DFT results

Formula; Case; Functional; Remark; Result
alpha-cristobalite SiO₂ (101) surface, single silanol coverage 4.9 /nm²; "reaction O-HfCl3* + MeNH2 → O-HfCl2(NHMe)* + HCl (co-reactant's ligand exchange; following O-H* + HfCl4 → O-HfCl3* + HCl; the grafted Hf is bonded to one O and one OH of the surface), surface supercell of 1.63 nm²"; r2SCAN+rVV10; "this method missed its lab check on barriers; a lower path may exist; the saddle may be that of another motion"; "forward reaction barrier from the adsorbed state 2.04 eV; ΔE‡ measured from the infinitely separated reactants 0.68 eV; backward barrier from the adsorbed products 0.11 eV; energetic span δE, max(Ej − Ei) with state j after state i, desorption included 2.25 eV"
otherwise H-covered Si(001) with a (2×1) reconstruction; reaction SnH4(g) → SnH3* + H* (dissociative adsorption) at neighbouring atoms of two dimers in one row (bare Si and bare Si), surface supercell of 2.36 nm²; r2SCAN+rVV10; "this method missed its lab check on barriers; no saddle was found; the barrier from the intact adsorbed state is unknown"; Ea from the start of the path 0.00 eV